Formula; Symmetry; Case; Functional; Remark; Result
adsorbate-free monoclinic HfO2(001) surface; -; ordered monolayer of the carboxylic acid C5H10O2 (R-COOH → RCOO* + H*, R = butyl, H* on a surface anion); BEEF-vdW on rev-vdW-DF2 geometries; "this kind of calculation missed its lab check; at one density or more, includes a rearrangement of the surface"; packing density with the lowest energy per molecule (out of 2.53 and 3.79) 2.53 molecules/nm²
amorphous mixed oxide of indium, gallium and zinc in the atomic proportions 5:1:6; -; "O atom (neighbours Zn at 1.96 Å (which has 4 O), Zn at 2.02 Å (4 O), In at 2.09 Å (4 O), Zn at 2.10 Å (4 O); 2.3 Å from the defect) at an O vacancy (charge 0; the missing O was bonded to 2 In and 2 Zn; nearest metals Zn at 2.1 Å, In at 2.3 Å, Zn at 2.3 Å, In at 2.5 Å and Zn at 2.9 Å)"; r²SCAN; "such values missed their lab check; a learned potential made the glass; it may ionize in a larger cell"; "quadrupole coupling C_Q of ¹⁷O -2.15 MHz; field-gradient asymmetry η 0.30"
hydrogen-terminated silicon (100) (2×1, one hydrogen per dimer atom) compared to amorphous SiO2 with 4.1 OH groups per square nanometer; -; initial uptake of TiBr4 with no inhibitor, precursor pressure of 10 Pa; transition-state theory on optB88-vdW//r2SCAN+rVV10 (no better than guessing on published processes); "r2SCAN+rVV10 missed its lab check on sticking probabilities; first steps on ideal surfaces, not a film's selectivity; one patch of a glass that a learned potential made; the limits are for a further step that takes 1 s or no time; the reference surface relaxed to a lower form; the slab has a lower form; this approach missed its lab check on selectivity; uptake on SiO2 is rough"; "lower limit of log10 of the uptake rate on H-terminated Si over that on SiO2 (250 °C) -13.3; lower limit of log10 of the uptake rate on H-terminated Si over that on SiO2 (400 °C) -10.2; lower limit of log10 of the uptake rate on H-terminated Si over that on SiO2 (550 °C) -8.3; upper limit of log10 of the uptake rate on H-terminated Si over that on SiO2 (250 °C) -7.9; upper limit of log10 of the uptake rate on H-terminated Si over that on SiO2 (400 °C) -6.1; upper limit of log10 of the uptake rate on H-terminated Si over that on SiO2 (550 °C) -4.9"
cubic boron arsenide; F-43m, #216; defect pair of a boron vacancy defect and the hydrogen interstitial, ground-state configuration in each charge state; HSEsol; not checked against measurements; "lowest principal value of the elastic dipole (positive if it expands the crystal) (charge -1, Fermi level at the valence band top) -4.5 eV; middle principal value of the elastic dipole (positive if it expands the crystal) (charge -1, Fermi level at the valence band top) 1.3 eV; highest principal value of the elastic dipole (positive if it expands the crystal) (charge -1, Fermi level at the valence band top) 4.9 eV"
amorphous mixed oxide of indium, gallium and zinc in the atomic proportions 4:2:3; -; "O atom (neighbours In at 2.16 Å (which has 5 O), In at 2.27 Å (5 O), In at 2.29 Å (6 O), In at 2.38 Å (6 O); 2.02 Å from the defect) at an O vacancy (charge +2; the missing O was bonded to 3 In and 1 Ga; nearest metals In at 2.0 Å, In at 2.4 Å, In at 2.7 Å, Ga at 2.9 Å and In at 3.2 Å), convolved with a 1 eV broadening function, energies calibrated on the observed peak of ZnO"; LAK with a full core hole on r2SCAN geometries; "such values missed their lab check; a learned potential made the glass"; "onset of the O K-edge absorption (where the cross-section reaches 0.25 Mb) 531.16 eV; centroid of the O K-edge absorption (over 528 to 548 eV) 537.91 eV; peak energy of the O K-edge absorption (1st of 2 peaks) 532.9 eV; peak energy of the O K-edge absorption (2nd of 2 peaks) 537.8 eV"
SrAu2Si2; I4/mmm, #139; r2SCAN-relaxed structure; LAK; -; "ballistic conductance per area (across the (001) plane) 0.567 ×10¹⁵ S/m²; ballistic conductance per area (across the (100) plane) 0.509 ×10¹⁵ S/m²; ballistic conductance per area (across the (110) plane) 0.488 ×10¹⁵ S/m²; ballistic conductance per area (across the (101) plane) 0.513 ×10¹⁵ S/m²; ballistic conductance per area (across the (111) plane) 0.494 ×10¹⁵ S/m²"
diamond cubic silicon; -; defect pair of aluminum on a lattice site and the nickel interstitial, charge 0, spin 1/2, about Cs symmetry, nucleus: Si with 4 Si at 2.34 to 2.45 Å and 1 Ni at 2.38 Å, 2.38 Å from the atom with the most spin, mean of 2 alike; HSE; the isotropic part lacks core polarization; "principal ²⁹Si hyperfine value (smallest in size) 12.9 MHz; principal ²⁹Si hyperfine value (middle in size) 14.5 MHz; principal ²⁹Si hyperfine value (largest in size) 18.2 MHz"
bare rutile TiO2(110); -; ordered monolayer of the thiol C8H18S (R-SH → RS* + H*, R = octyl, H* on a surface anion), 5.23 molecules per square nanometre, with 2 in the computational cell; optB88-vdW on rev-vdW-DF2 geometries; "not checked against measurements; sensitive to the slab's thickness; not every molecule is bonded to the surface; protons moved, so the layer isn't quite the equation's product"; reaction energy per molecule (from the uncoated surface and the gas, negative if favourable) -1.55 eV